Relaxed structures from a DFT study of these cases:
- F on N's site with added H near the interface of Al2O3 on GaN(0001)
- F on N's site near the interface of Al2O3 on GaN(0001)

They can include metastable forms and reference structures, such as a clean host or a free molecule. Learned potentials proposed many of the starting structures, and made any amorphous part.

A periodic cell (Al52FGa75H5N74O79, charge +2, net moment 1 μB), relaxed in r2SCAN:
286
Lattice="11.4785 0 0 -0.4415 11.47 0 -0.3313 -0.3754 23.6772" pbc="T T T"
N 7.86 5.499 0.036
N 0.798 10.09 0.032
N 8.741 2.459 0.106
N 2.53 4.007 0.075
N 10.955 4.79 0.125
N 6.543 0.173 0.224
N 0.339 1.687 0.181
N 4.755 6.265 0.16
N 6.967 8.554 0.151
N 3.91 9.368 0.181
N 1.688 7.065 0.251
N 10.044 7.836 0.29
N 9.157 10.889 0.281
Ga 5.164 1.483 0.655
Ga 2.165 2.19 0.67
Ga 10.476 3.007 0.745
Ga 7.356 3.739 0.655
Ga 4.323 4.469 0.726
Ga 2.55 10.626 0.726
Ga 8.302 0.731 0.834
Ga 1.23 5.245 0.779
Ga 9.571 6.01 0.782
Ga 6.559 6.752 0.76
Ga 3.494 7.577 0.793
Ga 0.341 8.363 0.812
Ga 5.674 9.83 0.811
Ga 10.968 11.335 0.779
Ga 8.685 9.087 0.876
N 5.193 1.442 2.657
N 2.122 2.193 2.651
N 10.508 2.97 2.714
N 7.401 3.733 2.667
N 4.325 4.493 2.7
N 9.61 6.024 2.745
N 6.537 6.79 2.73
N 3.456 7.57 2.739
N 2.546 10.621 2.701
N 10.958 11.373 2.731
N 8.293 0.69 2.769
N 1.241 5.269 2.75
N 0.353 8.339 2.756
N 8.729 9.094 2.807
N 5.658 9.858 2.756
Ga 6.514 0.186 3.349
Ga 3.444 0.931 3.32
Ga 0.367 1.69 3.319
Ga 8.72 2.482 3.336
Ga 5.651 3.212 3.313
Ga 2.578 3.957 3.295
Ga 10.932 4.757 3.317
Ga 7.84 5.5 3.345
Ga 4.773 6.275 3.337
Ga 1.691 7.079 3.331
Ga 3.882 9.365 3.349
Ga 10.06 7.808 3.373
Ga 6.963 8.571 3.392
Ga 0.802 10.118 3.382
Ga 9.184 10.886 3.384
N 6.523 0.182 5.308
N 3.431 0.933 5.295
N 0.362 1.688 5.293
N 8.744 2.471 5.307
N 5.654 3.22 5.288
N 2.571 3.962 5.288
N 10.957 4.769 5.327
N 7.858 5.512 5.312
N 4.766 6.288 5.306
N 1.685 7.073 5.307
N 10.069 7.803 5.34
N 6.976 8.585 5.344
N 3.878 9.361 5.311
N 0.792 10.103 5.339
N 9.192 10.883 5.348
Ga 1.27 5.273 5.677
Ga 10.523 2.978 5.843
Ga 8.284 0.677 5.943
Ga 5.193 1.443 5.934
Ga 2.112 2.187 5.942
Ga 7.414 3.735 5.936
Ga 4.341 4.498 5.905
Ga 6.54 6.796 5.939
Ga 3.459 7.579 5.928
Ga 5.646 9.869 5.941
Ga -0.077 -0.093 5.975
Ga 9.606 6.031 5.96
Ga 0.344 8.323 5.961
Ga 8.75 9.091 5.967
Ga 2.555 10.624 5.957
H 10.144 1.736 7.539
F 1.663 5.425 7.738
N 10.441 2.678 7.846
N 8.285 0.654 7.918
N 5.179 1.444 7.89
N 2.106 2.198 7.921
N 7.402 3.745 7.901
N 4.338 4.508 7.861
N 9.588 5.989 7.921
N 6.539 6.814 7.89
N 3.464 7.6 7.887
N 0.343 8.287 7.927
N 8.777 9.072 7.925
N 5.647 9.877 7.893
N 2.531 10.617 7.916
N -0.067 -0.104 7.953
Ga 5.643 3.22 8.511
Ga 4.779 6.304 8.497
Ga 6.983 8.613 8.52
Ga 3.899 9.388 8.541
Ga 6.505 0.18 8.557
Ga 3.447 0.897 8.586
Ga 8.582 2.427 8.629
Ga 2.728 3.846 8.607
Ga 7.807 5.532 8.58
Ga 1.763 7.273 8.644
Ga 10.059 7.769 8.606
Ga 0.786 10.082 8.616
Ga 9.192 10.854 8.598
Ga 0.437 1.614 8.709
Ga 10.795 4.72 8.691
N 5.62 3.249 10.433
N 4.771 6.317 10.414
N 6.98 8.665 10.448
N 6.477 0.24 10.5
N 3.392 0.919 10.534
N 8.716 2.437 10.524
N 2.591 3.973 10.504
N 7.792 5.531 10.535
N 1.687 7.01 10.545
N 10.059 7.733 10.55
N 3.845 9.367 10.476
N 9.212 10.877 10.536
N 10.809 4.711 10.628
N 0.795 9.998 10.575
N 0.349 1.622 10.66
Ga 1.189 5.196 11.004
Ga 7.371 3.726 11.093
Ga 4.387 4.562 11.1
Ga 6.497 6.878 11.092
Ga 3.497 7.585 11.111
Ga 8.76 9.099 11.113
Ga 5.624 9.917 11.083
Ga 8.258 0.635 11.213
Ga 5.146 1.51 11.18
Ga 10.453 2.88 11.212
Ga 2.532 10.599 11.22
Ga 2.131 2.193 11.251
Ga 9.491 6.027 11.337
Ga 0.317 8.228 11.283
Ga -0.519 11.239 11.327
H 8.285 0.562 12.741
O 1.096 5.034 12.827
O 6.57 7.405 12.844
O 4.782 1.935 12.939
O 7.306 3.362 12.893
O 4.776 4.779 12.924
O 3.869 7.51 12.899
O 9.071 8.95 12.93
O 5.308 10.013 12.885
O 1.837 2.471 13.057
O 10.386 2.985 13.115
O -0.255 10.693 13.103
O 2.538 10.832 13.084
O 9.004 6.129 13.163
O 0.225 7.838 13.159
Al 8.124 7.679 13.697
Al 5.595 3.295 13.771
Al 0.499 3.606 13.823
Al 5.283 8.406 13.833
Al 8.705 2.905 13.931
Al 4.035 6.069 13.932
Al 0.845 6.376 13.956
Al 4.139 10.925 13.963
Al 10.557 9.19 14.107
Al 1.126 11.121 14.326
Al 2.837 2.392 14.549
O 8.653 1.321 14.756
O -0.281 5.218 14.828
O 2.435 6.181 14.761
Al 9.336 5.743 14.948
O 6.957 8.637 14.866
O 5.543 0.486 15.018
O 4.125 3.587 14.998
O 4.237 9.44 14.983
O 5.08 6.874 15.069
O 9.649 7.633 15.107
O 3.063 0.718 15.197
O 0.425 0.772 15.195
O 6.669 2.978 15.232
O 8.977 4.026 15.207
O 0.699 9.598 15.23
O 9.434 10.25 15.227
Al 10.147 0.505 15.387
O 1.364 3.138 15.368
Al 7.032 1.171 15.613
O 7.524 5.954 15.658
Al 7.953 9.652 15.964
Al 6.498 7.328 16.146
Al 7.454 4.232 16.306
Al 4.512 0.845 16.515
Al 2.431 6.504 16.509
Al -0.147 5.089 16.645
O 7.254 11.106 16.581
Al 0.623 1.987 16.655
Al 4.335 3.965 16.733
Al 4.071 9.173 16.677
O 10.322 1.474 16.842
O 2.599 8.222 16.848
O 0.739 6.553 16.85
Al 0.968 9.066 16.893
O 9.735 5.834 16.957
Al 9.613 7.619 17.045
O 7.962 8.275 17.092
O 6.148 1.455 17.221
O 3.8 2.366 17.271
O 5.912 4.533 17.366
O 3.213 5.213 17.414
O 5.326 8.065 17.359
O 10.754 8.916 17.441
O 0.02 3.582 17.516
O 3.981 10.765 17.473
O 8.498 3.834 17.783
Al 9.542 2.467 18.041
Al 7.138 0.381 18.102
O 1.515 1.403 18.128
O 1.549 9.85 18.469
Al 9.055 5.369 18.708
O 8.489 1.198 18.775
Al 3.281 2.318 18.962
O 9.69 7.22 19.004
Al 5.069 7.683 19.073
Al 10.272 9.326 19.121
Al 1.534 -0.023 19.205
Al 5.884 4.641 19.199
O 5.905 10.8 19.266
O -0.63 11.036 19.308
Al 0.308 3.479 19.392
O 2.133 3.681 19.367
Al 2.919 5.326 19.377
O 4.639 6.015 19.424
O 1.661 6.646 19.443
O 3.744 8.819 19.435
O 8.681 10.133 19.365
Al 4.094 10.659 19.372
O 10.56 2.209 19.503
O 10.7 4.966 19.461
O 3.391 0.605 19.606
Al 1.939 8.449 19.649
Al 9.864 0.513 19.687
O 4.8 3.271 19.66
O 7.525 5.215 19.707
Al -0.202 6.675 19.825
O 6.501 8.096 19.94
Al 7.112 9.69 19.869
O 0.108 8.51 20.082
O 1.58 -0.282 21.138
O 6.728 2.082 21.34
O 0.53 3.623 21.319
O 3.034 5.149 21.305
O 3.98 10.627 21.329
O 9.328 0.636 21.42
Al 5.235 2.936 21.535
O 5.8 4.767 21.527
O 2.036 8.644 21.473
O 3.405 2.289 21.556
O 8.957 3.861 21.582
Al 7.597 5.133 21.638
O 10.786 6.325 21.567
O 7.238 9.761 21.641
Al 3.165 0.46 21.665
O 8.02 6.92 21.729
O 4.832 7.644 21.744
O 10.025 9.266 21.744
Al 0.474 9.591 21.757
Al 8.345 2.135 21.888
Al 2.233 3.647 21.851
Al 10.603 4.524 21.908
Al 6.632 8.07 21.883
Al 4.478 5.898 21.969
Al 3.665 9.004 21.998
Al 9.625 7.531 22.137
Al 8.763 10.48 22.136
H -0.019 1.289 22.836
H 6.247 -0.233 22.88
H 1.353 6.715 22.907
N 3.097 0.509 23.645
N 5.265 2.863 23.645

A periodic cell (Al52FGa75H5N74O79, charge +2, net moment 1 μB), relaxed in r2SCAN:
286
Lattice="11.4785 0 0 -0.4415 11.47 0 -0.3313 -0.3754 23.6772" pbc="T T T"
N 7.866 5.489 0.042
N 0.799 10.076 0.039
N 8.744 2.451 0.109
N 2.533 3.994 0.056
N 10.954 4.778 0.113
N 6.546 0.161 0.227
N 0.333 1.675 0.17
N 4.759 6.259 0.157
N 1.689 7.054 0.246
N 6.97 8.546 0.153
N 3.912 9.353 0.179
N 10.047 7.825 0.298
N 9.157 10.884 0.282
Ga 5.162 1.472 0.651
Ga 2.16 2.175 0.653
Ga 7.36 3.731 0.663
Ga 4.324 4.46 0.709
Ga 2.55 10.613 0.728
Ga 8.304 0.726 0.842
Ga 10.48 3.002 0.751
Ga 1.229 5.232 0.771
Ga 9.58 5.998 0.794
Ga 6.561 6.744 0.763
Ga 3.488 7.564 0.799
Ga 0.345 8.349 0.825
Ga 5.672 9.818 0.815
Ga 10.97 11.327 0.785
Ga 8.688 9.081 0.88
N 2.119 2.16 2.626
N 5.196 1.425 2.65
N 10.514 2.961 2.713
N 7.415 3.717 2.67
N 4.344 4.477 2.67
N 1.245 5.242 2.73
N 6.541 6.776 2.729
N 3.446 7.546 2.745
N 2.549 10.598 2.7
N 10.961 11.361 2.735
N 8.297 0.683 2.775
N 9.624 6.004 2.755
N 0.361 8.315 2.768
N 8.732 9.08 2.809
N 5.655 9.841 2.758
Ga 3.446 0.909 3.317
Ga 0.365 1.682 3.34
Ga 5.663 3.194 3.311
Ga 2.591 3.927 3.26
Ga 4.775 6.256 3.338
Ga 6.519 0.17 3.358
Ga 8.743 2.471 3.367
Ga 10.952 4.734 3.364
Ga 7.852 5.485 3.356
Ga 1.684 7.031 3.367
Ga 10.067 7.791 3.39
Ga 6.967 8.556 3.4
Ga 3.88 9.338 3.364
Ga 0.804 10.098 3.394
Ga 9.189 10.872 3.393
N 2.624 3.894 5.188
N 6.529 0.164 5.309
N 3.442 0.898 5.281
N 0.355 1.685 5.307
N 8.762 2.461 5.329
N 5.676 3.197 5.274
N 10.974 4.74 5.35
N 7.86 5.505 5.312
N 4.761 6.273 5.299
N 1.668 7.009 5.342
N 10.068 7.793 5.349
N 6.973 8.574 5.344
N 3.87 9.328 5.322
N 0.787 10.088 5.342
N 9.191 10.868 5.343
Ga 1.316 5.173 5.786
Ga 5.196 1.429 5.934
Ga 2.125 2.163 5.933
Ga 4.348 4.471 5.886
Ga 6.529 6.786 5.944
Ga 3.431 7.544 5.948
Ga 11.392 -0.091 5.985
Ga 8.294 0.67 5.957
Ga 10.525 2.958 5.982
Ga 7.422 3.726 5.951
Ga 9.618 6.015 5.974
Ga 0.344 8.306 5.991
Ga 8.746 9.084 5.981
Ga 5.638 9.856 5.953
Ga 2.548 10.606 5.967
H 1.811 4.746 7.321
N 4.373 4.495 7.838
N -0.1 -0.058 7.941
N 8.285 0.66 7.91
N 5.176 1.439 7.882
N 2.102 2.148 7.903
N 7.426 3.733 7.905
N 9.517 6.048 7.925
N 6.491 6.83 7.888
N 3.389 7.56 7.907
N 0.307 8.383 7.945
N 8.75 9.094 7.93
N 5.626 9.879 7.899
N 2.526 10.611 7.918
N 10.52 2.979 7.953
Ga 5.664 3.206 8.509
Ga 2.692 3.865 8.489
Ga 4.741 6.294 8.503
Ga 6.967 8.619 8.53
Ga 3.877 9.374 8.548
Ga 6.506 0.195 8.562
Ga 3.437 0.898 8.581
Ga 0.342 1.686 8.645
Ga 8.719 2.42 8.557
Ga 7.756 5.547 8.571
F 0.697 5.723 8.575
Ga 10.041 7.799 8.617
Ga 0.758 10.152 8.621
Ga 9.184 10.878 8.593
Ga 1.689 7.369 8.743
Ga 10.555 4.707 8.754
N 5.606 3.256 10.43
N 2.554 4.012 10.418
N 4.755 6.335 10.418
N 6.468 0.26 10.505
N 3.383 0.937 10.527
N 8.721 2.447 10.488
N 7.78 5.542 10.531
N 6.97 8.674 10.457
N 3.843 9.389 10.479
N 9.204 10.89 10.535
N 0.323 1.644 10.626
N 1.697 7.093 10.644
N 10.055 7.753 10.564
N 0.782 10.039 10.579
N 10.792 4.728 10.65
Ga 1.175 5.249 10.982
Ga 7.371 3.722 11.062
Ga 4.352 4.57 11.065
Ga 6.485 6.882 11.1
Ga 3.498 7.618 11.144
Ga 8.751 9.118 11.122
Ga 5.619 9.938 11.086
Ga 8.256 0.666 11.198
Ga 5.122 1.527 11.185
Ga 2.1 2.23 11.174
Ga 10.443 2.899 11.216
Ga 2.521 10.623 11.217
Ga 9.485 6.041 11.344
Ga 0.302 8.278 11.323
Ga -0.529 11.28 11.327
H 8.29 0.594 12.728
O 1.099 5.044 12.813
O 7.311 3.359 12.873
O 4.774 4.79 12.894
O 6.577 7.408 12.853
O 3.899 7.533 12.92
O 9.065 8.968 12.941
O 5.312 10.03 12.889
O 4.736 1.965 12.956
O 1.848 2.481 12.996
O 10.397 2.985 13.123
O -0.258 10.705 13.107
O 2.538 10.818 13.083
O 9.009 6.138 13.17
O 0.203 7.852 13.187
Al 8.13 7.686 13.703
Al 5.607 3.319 13.755
Al 0.53 3.601 13.796
Al 5.297 8.423 13.838
Al 8.712 2.912 13.923
Al 4.055 6.074 13.924
Al 0.854 6.383 13.944
Al 4.133 10.935 13.971
Al 10.557 9.201 14.116
Al 1.131 11.107 14.33
Al 2.899 2.381 14.452
O 2.45 6.184 14.743
O 8.667 1.33 14.758
O -0.263 5.234 14.836
Al 9.352 5.75 14.949
O 6.959 8.643 14.873
O 5.562 0.495 15.008
O 4.142 3.607 14.981
O 4.255 9.453 14.99
O 5.083 6.868 15.088
O 9.63 7.643 15.118
O 3.099 0.716 15.166
O 0.454 0.764 15.214
O 6.678 2.986 15.216
O 8.973 4.041 15.197
O 0.7 9.581 15.234
O 9.443 10.269 15.239
O 1.417 3.12 15.315
Al 10.172 0.527 15.386
Al 7.045 1.182 15.602
O 7.537 5.968 15.684
Al 7.961 9.662 15.961
Al 6.5 7.338 16.154
Al 7.453 4.241 16.293
Al 4.525 0.858 16.5
Al 2.47 6.527 16.48
Al 0.668 2.027 16.633
Al -0.103 5.153 16.645
O 7.253 11.11 16.578
Al 4.325 3.971 16.715
Al 4.093 9.194 16.681
O 10.348 1.552 16.812
O 0.758 6.661 16.795
O 2.643 8.229 16.85
Al 0.961 8.974 16.878
O 9.763 5.844 16.966
Al 9.593 7.625 17.049
O 7.955 8.296 17.106
O 6.16 1.471 17.213
O 3.808 2.372 17.263
O 5.904 4.532 17.355
O 3.195 5.216 17.407
O 5.338 8.08 17.369
O 10.739 8.913 17.443
O 0.138 3.651 17.5
O 3.997 10.784 17.478
O 8.499 3.844 17.775
Al 9.509 2.457 18.032
Al 7.129 0.377 18.092
O 1.533 1.419 18.131
O 1.54 9.824 18.456
Al 9.06 5.369 18.707
O 8.491 1.181 18.765
Al 3.277 2.308 18.947
O 9.679 7.211 19.016
Al 5.072 7.683 19.075
Al 10.283 9.34 19.115
Al 1.546 -0.035 19.18
Al 5.883 4.635 19.18
O 5.913 10.798 19.268
O -0.622 11.051 19.289
Al 0.321 3.484 19.367
O 2.153 3.678 19.395
Al 2.917 5.332 19.369
O 4.64 6.012 19.417
O 1.647 6.644 19.43
O 3.746 8.818 19.445
O 8.696 10.136 19.39
Al 4.102 10.657 19.374
O 10.557 2.225 19.468
O 10.698 4.962 19.471
O 3.393 0.596 19.606
Al 1.937 8.448 19.646
Al 9.874 0.52 19.685
O 4.813 3.259 19.657
O 7.522 5.208 19.704
Al -0.214 6.676 19.834
O 6.505 8.093 19.944
Al 7.121 9.686 19.868
O 0.101 8.511 20.088
O 1.582 -0.297 21.131
O 6.73 2.064 21.343
O 0.527 3.608 21.308
O 3.032 5.158 21.303
O 3.986 10.621 21.332
O 9.341 0.641 21.419
Al 5.238 2.927 21.518
O 5.801 4.758 21.535
O 2.036 8.631 21.473
O 3.415 2.28 21.556
O 8.952 3.853 21.579
Al 7.596 5.127 21.629
O 10.787 6.321 21.573
O 7.24 9.758 21.644
Al 3.166 0.45 21.654
O 8.02 6.912 21.734
O 4.837 7.638 21.744
Al 2.236 3.639 21.82
O 10.029 9.261 21.761
Al 0.476 9.581 21.758
Al 8.346 2.13 21.891
Al 10.603 4.515 21.891
Al 6.635 8.067 21.88
Al 4.48 5.894 21.964
Al 3.666 8.996 21.99
Al 9.626 7.526 22.144
Al 8.767 10.479 22.132
H -0.037 1.276 22.826
H 6.252 -0.246 22.882
H 1.354 6.712 22.902
N 3.1 0.493 23.638
N 5.275 2.848 23.64

A periodic cell (Al52FGa75H5N74O79, charge +1), relaxed in r2SCAN:
286
Lattice="11.4785 0 0 -0.4415 11.47 0 -0.3313 -0.3754 23.6772" pbc="T T T"
N 7.85 5.495 0.026
N 0.792 10.086 0.034
N 8.729 2.45 0.093
N 2.522 4.002 0.08
N 10.946 4.783 0.117
N 6.961 8.553 0.149
N 6.535 0.169 0.226
N 0.336 1.677 0.171
N 4.746 6.263 0.157
N 3.903 9.365 0.186
N 1.68 7.06 0.251
N 10.041 7.836 0.282
N 9.154 10.886 0.283
Ga 5.156 1.48 0.663
Ga 2.155 2.185 0.682
Ga 10.468 2.993 0.731
Ga 7.351 3.734 0.656
Ga 4.315 4.467 0.732
Ga 2.542 10.624 0.739
Ga 8.295 0.727 0.839
Ga 1.218 5.24 0.786
Ga 9.561 6.009 0.773
Ga 6.55 6.75 0.76
Ga 3.483 7.572 0.801
Ga 0.336 8.358 0.819
Ga 5.668 9.826 0.819
Ga 10.965 11.332 0.792
Ga 8.681 9.082 0.88
N 5.18 1.438 2.66
N 2.108 2.189 2.658
N 10.491 2.943 2.683
N 7.394 3.724 2.663
N 4.314 4.49 2.699
N 1.218 5.258 2.748
N 9.588 6.026 2.721
N 6.523 6.788 2.724
N 3.439 7.564 2.744
N 2.537 10.619 2.71
N 10.955 11.369 2.74
N 8.283 0.681 2.769
N 0.348 8.332 2.76
N 8.724 9.087 2.806
N 5.648 9.852 2.759
Ga 3.43 0.931 3.338
Ga 0.351 1.692 3.346
Ga 8.717 2.472 3.349
Ga 5.642 3.208 3.319
Ga 2.564 3.955 3.305
Ga 10.888 4.729 3.293
Ga 7.826 5.496 3.342
Ga 4.761 6.273 3.345
Ga 6.504 0.181 3.358
Ga 1.676 7.062 3.35
Ga 10.056 7.799 3.379
Ga 6.957 8.567 3.397
Ga 3.871 9.36 3.362
Ga 0.794 10.109 3.402
Ga 9.178 10.88 3.391
N 10.868 4.717 5.236
N 6.514 0.177 5.31
N 3.417 0.94 5.309
N 0.352 1.691 5.317
N 8.728 2.453 5.31
N 5.64 3.219 5.284
N 2.551 3.972 5.288
N 7.834 5.51 5.3
N 4.756 6.291 5.305
N 1.669 7.034 5.329
N 10.073 7.794 5.34
N 6.974 8.585 5.345
N 3.867 9.356 5.318
N 9.192 10.873 5.344
N 0.787 10.087 5.356
Ga 1.171 5.228 5.635
Ga 5.187 1.443 5.943
Ga 7.406 3.728 5.936
Ga 4.325 4.501 5.91
Ga 9.593 6.014 5.936
Ga 6.529 6.796 5.941
Ga 3.443 7.57 5.947
Ga -0.082 -0.092 5.991
Ga 8.286 0.665 5.95
Ga 2.103 2.208 5.979
Ga 10.49 2.941 5.953
Ga 0.352 8.301 5.997
Ga 8.756 9.083 5.971
Ga 5.64 9.866 5.951
Ga 2.548 10.628 5.974
F 0.715 4.956 7.506
N 8.296 0.637 7.906
N 5.182 1.449 7.896
N 10.479 2.887 7.926
N 7.439 3.731 7.893
N 4.381 4.515 7.855
N 9.575 6.022 7.9
N 6.546 6.826 7.888
N 3.493 7.636 7.893
N 8.802 9.075 7.926
N 5.665 9.889 7.899
N 2.542 10.644 7.928
N -0.049 -0.1 7.952
N 2.104 2.265 7.955
N 0.398 8.252 7.965
Ga 8.71 2.397 8.545
Ga 5.678 3.221 8.502
Ga 4.787 6.319 8.497
Ga 7.004 8.621 8.516
Ga 3.909 9.412 8.547
Ga 6.521 0.198 8.557
Ga 3.43 0.943 8.594
Ga 0.361 1.67 8.646
Ga 10.634 4.643 8.628
Ga 7.807 5.534 8.556
Ga 10.091 7.769 8.605
Ga 0.807 10.08 8.626
Ga 9.213 10.869 8.58
Ga 2.741 3.946 8.654
H 2.183 5.573 8.691
Ga 1.819 7.19 8.713
N 5.653 3.261 10.426
N 4.795 6.328 10.421
N 7.008 8.668 10.448
N 6.506 0.255 10.502
N 3.413 0.93 10.546
N 8.758 2.452 10.481
N 10.907 4.741 10.528
N 7.833 5.533 10.519
N 3.877 9.389 10.488
N 9.234 10.887 10.525
N 0.367 1.638 10.638
N 2.638 3.955 10.583
N 10.093 7.752 10.555
N 0.817 10.026 10.586
N 1.72 7.079 10.662
Ga 1.261 5.233 11.014
Ga 7.411 3.718 11.06
Ga 4.422 4.566 11.109
Ga 6.533 6.876 11.083
Ga 3.534 7.611 11.136
Ga 8.788 9.113 11.104
Ga 5.659 9.93 11.072
Ga 8.296 0.666 11.187
Ga 5.168 1.526 11.171
Ga 10.492 2.913 11.165
Ga 2.556 10.618 11.221
Ga 2.143 2.196 11.26
Ga 9.546 6.032 11.296
Ga 0.341 8.267 11.314
Ga -0.499 11.274 11.309
H 8.333 0.607 12.718
O 1.069 5.04 12.832
O 6.615 7.39 12.843
O 4.811 1.952 12.93
O 7.327 3.373 12.877
O 4.807 4.795 12.935
O 3.918 7.517 12.92
O 9.095 8.97 12.928
O 5.365 9.997 12.885
O 1.828 2.461 13.082
O 10.391 3.014 13.081
O 9.055 6.128 13.139
O -0.231 10.718 13.098
O 2.576 10.847 13.101
O 0.227 7.87 13.201
Al 8.169 7.679 13.684
Al 5.61 3.31 13.756
Al 0.495 3.608 13.814
Al 5.331 8.385 13.83
Al 8.723 2.904 13.899
Al 4.048 6.071 13.944
Al 4.189 10.886 13.94
Al 0.839 6.384 13.956
Al 10.582 9.22 14.094
Al 1.143 11.166 14.323
Al 2.821 2.424 14.575
O 8.649 1.329 14.753
O -0.287 5.228 14.833
O 2.436 6.195 14.759
Al 9.344 5.732 14.933
O 6.98 8.624 14.865
O 5.522 0.487 15.01
O 4.117 3.611 14.999
O 4.274 9.424 14.981
O 5.101 6.859 15.083
O 9.645 7.624 15.108
O 0.406 0.807 15.173
O 3.022 0.762 15.239
O 6.656 2.982 15.23
O 8.984 4.013 15.197
O 0.716 9.652 15.244
O 9.445 10.25 15.229
Al 10.138 0.508 15.38
O 1.343 3.172 15.389
Al 7.019 1.175 15.598
O 7.539 5.942 15.659
Al 7.964 9.646 15.961
Al 6.516 7.32 16.147
Al 7.462 4.223 16.301
Al 4.492 0.846 16.505
Al 2.426 6.499 16.511
Al -0.15 5.059 16.64
O 7.248 11.1 16.565
Al 0.611 1.978 16.651
Al 4.347 3.972 16.733
Al 4.077 9.163 16.67
O 2.589 8.225 16.842
O 10.317 1.437 16.857
O 0.749 6.499 16.889
Al 0.983 9.114 16.897
O 9.738 5.824 16.965
Al 9.627 7.609 17.032
O 7.976 8.272 17.095
O 6.139 1.447 17.21
O 3.805 2.377 17.275
O 5.923 4.533 17.373
O 3.229 5.221 17.418
O 5.334 8.062 17.36
O 10.773 8.904 17.438
O -0.027 3.553 17.525
O 3.973 10.76 17.462
O 8.499 3.825 17.782
Al 9.555 2.464 18.04
Al 7.137 0.378 18.088
O 1.507 1.399 18.125
O 1.558 9.862 18.48
Al 9.058 5.364 18.703
O 8.484 1.196 18.77
Al 3.282 2.323 18.962
O 9.698 7.224 19.006
Al 5.068 7.682 19.072
Al 10.267 9.309 19.119
Al 1.527 -0.018 19.213
Al 5.885 4.643 19.204
O 5.9 10.799 19.255
O -0.634 11.024 19.309
Al 0.302 3.469 19.398
O 2.123 3.683 19.35
Al 2.921 5.323 19.375
O 4.64 6.017 19.431
O 3.743 8.817 19.428
O 8.676 10.126 19.352
Al 4.086 10.658 19.362
O 10.557 2.196 19.515
O 10.699 4.961 19.468
O 1.668 6.647 19.456
O 3.39 0.609 19.603
Al 9.855 0.501 19.68
O 4.792 3.276 19.663
O 7.528 5.216 19.706
Al 1.94 8.45 19.653
Al -0.196 6.671 19.821
O 6.498 8.097 19.941
Al 7.108 9.692 19.866
O 0.111 8.508 20.081
O 1.575 -0.277 21.14
O 6.72 2.082 21.328
O 0.53 3.62 21.318
O 3.033 5.139 21.304
O 3.975 10.626 21.326
O 9.317 0.628 21.412
Al 5.229 2.937 21.54
O 5.797 4.768 21.522
O 2.036 8.65 21.474
O 3.397 2.288 21.554
O 8.953 3.857 21.576
Al 7.594 5.132 21.64
O 10.786 6.324 21.563
O 7.236 9.761 21.638
Al 3.162 0.459 21.671
O 8.018 6.92 21.725
O 4.827 7.645 21.743
O 10.022 9.267 21.737
Al 0.471 9.593 21.761
Al 8.336 2.13 21.88
Al 2.229 3.644 21.864
Al 10.599 4.522 21.904
Al 6.629 8.07 21.884
Al 4.473 5.898 21.968
Al 3.662 9.006 22.006
Al 9.625 7.531 22.133
Al 8.759 10.479 22.141
H -0.01 1.268 22.827
H 6.238 -0.236 22.882
H 1.344 6.71 22.907
N 3.09 0.506 23.648
N 5.257 2.86 23.642
